DFT results

VCo2Ge in Fm-3m, at 12 GPa
functional: DFT (r2SCAN)
density of electronic states g(E) within roughly 0.2 eV on either side of the Fermi level: 0.668 states/eV per atom
average electron speed at the Fermi level: 2.273 10⁵ m/s
spin polarization near the Fermi level: 99.96 %
maximum local spin moment: 1.140 μ_B